Simulation summary

At the DFT-r2SCAN level, hafnium substituting for gallium near the interface of amorphous HfO₂ on amorphous InGa₃Zn₂O₈ (interface 2, depth 0.7 Å into a-InGa₃Zn₂O₈, 4 oxygen neighbors) (remark: one site in one model; shallow levels aren't counted) shows a stable charge across the gap of amorphous InGa3Zn2O8 of 1 e.